TiBr4* → TiBr3* + Br* on the Si-terminated C54-TiSi2(111) surface | harmonic transition-state theory on rev-vdW-DF2 (remark: this method missed its lab check on barriers) | log10(kf/s⁻¹) at 200 °C 10.1 | log10(kf/s⁻¹) at 300 °C 10.5 | log10(kf/s⁻¹) at 400 °C 10.8 | log10 of the site-normalized backward rate constant in s⁻¹ at unit coverages, 300 °C 7.8 | log₁₀ of the surface reaction probability per collision from the gas phase at 300 °C 0.0
NH3 on 1 ML H-capped Si(111) (one H atop each top Si), undissociated, 0.87 molecules/nm² | r2SCAN+rVV10 | shortest adsorbate-surface N(ads)···H(surf) contact (non-bonded) 2.65 angstrom | largest Δd(N-H) on adsorption 0.001 angstrom
InGaZnO4 [P2/m], Mg on Zn's site next to interstitial O, Ga and Zn ordered in rows, charge +1, spin 1/2, about Cs symmetry, nucleus: O with 2 Ga at 1.86 to 2.14 Å, 1 Mg at 1.97 Å and 1 Zn at 1.98 Å, 2.58 Å from the atom with the most spin, mean of 2 alike | hybrid DFT (HSE06) | ¹⁷O Fermi contact term -5.66 MHz | anisotropic part b of the ¹⁷O hyperfine interaction (A∥ = a_iso + 2b) -5.17 MHz | ¹⁷O quadrupolar coupling constant CQ -2.99 MHz | asymmetry parameter η 0.77 | Voronoi spin population of the atom 0.027 electrons | atomic s spin population ρs (PAW sphere) 0.001 electrons
bare (0001)-oriented ruthenium surface, surface Ru atom (bonded to H and 9 Ru; level with the adsorbate-free surface's top heavy atom; one of 2 alike) beside the adsorbed product of the step Me* → CH2* + H* (earlier: Me is adsorbed alone), areal coverage of 0.99 per square nanometer | RPBE ΔSCF on r2SCAN+rVV10 geometries (remark: the product may have lower forms) | Ru 3d5/2 core-level binding energy (CLBE, Fermi-level reference, aligned to one measured peak) 279.71 eV | ruthenium 3d5/2 core-electron binding energy shift (ΔCEBE) from the same level in the substrate -0.29 eV